| Crystal | Case | Method | Remark | E⊥ in the film (normal to the film plane, negative if opposing P) [MV/cm] |
|---|---|---|---|---|
| a shorted capacitor of wurtzite Al0.67Sc0.33N (0001) between Pt(111) electrodes | 8 cation planes thick, ordered alloy with zigzag chains of the rarer cation, fcc Pt strained to fit the film, abrupt single-domain model | PBEsol on r2SCAN+rVV10 geometries | not checked against measurements | 1.9 |
| a shorted capacitor of tetragonal (P4mm) BaTiO3 (001) between Ir-ended IrAl(001) electrodes | 16 cation planes thick, ending in TiO2 below and BaO above, CsCl-type IrAl strained to fit the film, abrupt single-domain model, polarized away from the top interface | PBEsol on r2SCAN+rVV10 geometries | not checked against measurements; the electrode is strained by up to 6.2%; carriers spilled into the film in r2SCAN+rVV10, so barriers and fields reflect a pinned band edge, not the interface | 0.3 |
| tetragonal P4mm PbTiO3(001) slab between two Rh-terminated RhAl(001) contacts held at the same potential | 16 cation planes thick, ending in TiO2 below and PbO above, CsCl-type RhAl strained to fit the film, abrupt single-domain model, polarized toward the top interface | r2SCAN+rVV10 | not checked against measurements; the electrode is strained by up to 7.8% | -0.9 |
| (0001)-oriented wurtzite AlN between short-circuited (110)-oriented RhAl electrodes | ferroelectric: 8 cation layers, single domain, electrodes: CsCl-type RhAl strained to the ferroelectric, interfaces: abrupt | LDA on r2SCAN+rVV10 geometries | not checked against measurements; the electrode is strained by up to 6.4%; sensitive to the k-mesh | -1.1 |
| shorted metal-ferroelectric-metal structure of Pca2_1 Hf0.5Zr0.5O2(001) with Rh(111) as top and bottom electrodes | ferroelectric: ordered alloy, 8 cation layers, single domain, electrodes: FCC Rh strained to the ferroelectric, interfaces: abrupt, polarization reference: cubic fluorite | PBEsol on r2SCAN+rVV10 geometries | not checked against measurements; the electrode is strained by up to 5.4% | 1.3 |
| shorted metal-ferroelectric-metal structure of Pca2_1 Hf0.5Zr0.5O2(001) with Mo(110) as top and bottom electrodes | 8 cation planes thick, ordered alloy, bcc Mo strained to fit the film, abrupt single-domain model, polarization counted from cubic fluorite, with W in place of all the outermost cations and 1 O added for each outermost cation at its top interface, polarized away from the top interface | TASK on r2SCAN+rVV10 geometries | not checked against measurements; the film became distorted at an interface | -5.0 |
| ferroelectric Pca2_1 Hf0.5Zr0.5O2(001) film sandwiched between C-terminated TiC(111) electrodes under short-circuit conditions | 8 cation planes thick, ordered alloy, rock-salt TiC strained to fit the film, single domain, polarization counted from cubic fluorite | PBEsol on r2SCAN+rVV10 geometries | not checked against measurements; an electrode reconstructed; an interface reacted | 1.2 |
| a shorted capacitor of wurtzite AlN (0001) between NbN(110) electrodes | 8 cation planes thick, rock-salt NbN strained to fit the film, abrupt single-domain model | r2SCAN+rVV10 | not checked against measurements | -4.3 |
| (0001)-oriented wurtzite-type GaN between W-terminated WN(0001) electrodes at zero bias | 8 cation planes thick, NiAs-type WN strained to fit the film, single domain | LDA on r2SCAN+rVV10 geometries | not checked against measurements; an interface reacted; carriers spilled into the film in r2SCAN+rVV10, so barriers and fields reflect a pinned band edge, not the interface | 2.9 |
| a shorted capacitor of polar (Pca21) HfO2 (001) between Si-ended WSi2(001) electrodes | 8 cation planes thick, tetragonal WSi2 strained to fit the film, abrupt single-domain model, polarization counted from cubic fluorite | PBEsol on r2SCAN+rVV10 geometries | not checked against measurements | 3.5 |
| thin-film AlN(0001) capacitor (wurtzite phase, SrO-terminated SrIrO3(001) electrodes, short-circuited) | t = 8 cation planes, SrIrO3 (Pm-3m perovskite) strained to film, abrupt, single-domain | RPBE on r2SCAN+rVV10 geometries | not checked against measurements; an electrode reconstructed; carriers spilled into the film in r2SCAN+rVV10, so barriers and fields reflect a pinned band edge, not the interface | -16.5 |
| a shorted capacitor of polar (Pca21) Hf0.5Zr0.5O2 (111) between Ru(0001) electrodes | 6 cation planes thick, ordered alloy, hcp Ru strained to fit the film, abrupt single-domain model, polarization counted from cubic fluorite, with 1/4 O removed for each outermost cation at its top interface, polarized toward the top interface | r2SCAN+rVV10 | not checked against measurements | 0.5 |
| wurtzite ZnO(0001) film sandwiched between two Al(111) electrodes under short-circuit boundary conditions | 8 cation planes thick, fcc Al strained to fit the film, single domain | RPBE on r2SCAN+rVV10 geometries | not checked against measurements; an electrode reconstructed; an interface reacted; sensitive to the k-mesh; carriers spilled into the film in r2SCAN+rVV10, so barriers and fields reflect a pinned band edge, not the interface | 0.3 |
| a shorted capacitor of wurtzite AlN (0001) between Mo(110) electrodes | 12 cation planes thick, bcc Mo strained to fit the film, abrupt single-domain model | r2SCAN+rVV10 | not checked against measurements | 2.4 |
| a shorted capacitor of tetragonal (P4mm) PbTiO3 (001) between Cr(001) electrodes | 17 cation planes thick, ending in TiO2, bcc Cr strained to fit the film, abrupt single-domain model | r2SCAN+rVV10 | not checked against measurements; carriers spilled into the film in r2SCAN+rVV10, so barriers and fields reflect a pinned band edge, not the interface | -1.7 |
| shorted SrRuO3(001)/PbTiO3(001)/SrRuO3(001) MFM stack (tetragonal P4mm ferroelectric, SrO electrode termination) | 17 cation planes thick, ending in TiO2, cubic perovskite SrRuO3 strained to fit the film, abrupt single-domain model, with Hf in place of all the outermost cations at its top interface, polarized toward the top interface | LDA on r2SCAN+rVV10 geometries | not checked against measurements; sensitive to spin; a band edge is near the Fermi level in r2SCAN+rVV10, so carriers may spill into the film | -4.2 |